First-principles data

compound  space group  case  functional  result
MoNi3  Pmmn  +2.4% biaxial strain in the (001) plane  DFT-r2SCAN  longest Mo bond length in the first coordination shell 2.610 Å; perpendicular strain ε_⊥ along the (001) normal -1.892 %
SrV₂MoO₈  No. 12  (010) in-plane biaxial strain of -2.25%  DFT-r2SCAN  longest Mo bond length in the first coordination shell 1.982 Å; perpendicular strain ε_⊥ along the (010) normal 2.355 %
MoNbAs3  C2/m  -0.8% biaxial strain in the (100) plane  DFT-r2SCAN  longest Mo bond length in the first coordination shell 2.623 Å; perpendicular strain ε_⊥ along the (100) normal 0.367 %
Mo₂As₃  No. 12  (001) in-plane biaxial strain of -0.8%  DFT-r2SCAN  longest Mo bond length in the first coordination shell 3.270 Å; perpendicular strain ε_⊥ along the (001) normal 0.424 %
TiMo3Se5Te3  Cm  +1.5% biaxial strain in the (100) plane  r2SCAN+D3(BJ)  longest Mo bond length in the first coordination shell 2.787 Å; perpendicular strain ε_⊥ along the (100) normal -0.894 %
MoAs₂ (molybdenum diarsenide)  No. 12  (010) in-plane biaxial strain of -2%  DFT-r2SCAN  longest Mo bond length in the first coordination shell 3.379 Å; perpendicular strain ε_⊥ along the (010) normal 1.576 %
MoAu5  P2/m  -0.8% biaxial strain in the (001) plane  DFT-PBEsol  longest Mo bond length in the first coordination shell 2.915 Å; perpendicular strain ε_⊥ along the (001) normal 1.291 %
V7Mo2  C2/m  +2.25% biaxial strain in the (100) plane  DFT-r2SCAN  longest Mo bond length in the first coordination shell 2.650 Å; perpendicular strain ε_⊥ along the (100) normal -2.152 %
W3MoSe4Te4  Cm  +2% uniaxial strain along [100]  r2SCAN+D3(BJ)  longest Mo bond length in the first coordination shell 2.717 Å; average transverse strain -0.151 %
ordered W₀.₇₅Mo₀.₂₅O₃  No. 25  (010) in-plane biaxial strain of +1%  DFT-r2SCAN  longest Mo bond length in the first coordination shell 1.898 Å; perpendicular strain ε_⊥ along the (010) normal -0.783 %
TiAlMo₁₂  No. 10  P = 3 GPa  DFT-r2SCAN  longest Mo bond length in the first coordination shell 3.159 Å; volumetric change -1.192 %
Ti₄Mo₃  No. 12  (100) in-plane biaxial strain of +3%  DFT-r2SCAN  longest Mo bond length in the first coordination shell 2.835 Å; perpendicular strain ε_⊥ along the (100) normal -3.293 %
Ta₃W₂Mo₃  No. 47  -  DFT-r2SCAN  longest Mo bond length in the first coordination shell 2.793 Å
TaNb₂Mo₃  No. 10  (001) in-plane biaxial strain of -1.5%  DFT-r2SCAN  longest Mo bond length in the first coordination shell 2.880 Å; perpendicular strain ε_⊥ along the (001) normal 2.283 %
MoPt₂  No. 71  -  DFT-r2SCAN  longest Mo bond length in the first coordination shell 2.797 Å
orthorhombic strontium molybdenum trioxide  -  -  DFT-PBEsol  longest Mo bond length in the first coordination shell 1.976 Å
NbW₂Mo₄  No. 12  P = 4 GPa  DFT-r2SCAN  longest Mo bond length in the first coordination shell 2.783 Å; volumetric change -1.422 %
Nb₂TaMo₆  No. 12  uniaxial strain ε = -1.5% along [100]  DFT-r2SCAN  longest Mo bond length in the first coordination shell 2.795 Å; average transverse strain 0.540 %
Mo2InGaO8  Imm2  at 7.5 GPa  DFT-r2SCAN  longest Mo bond length in the first coordination shell 2.032 Å; volumetric change -3.185 %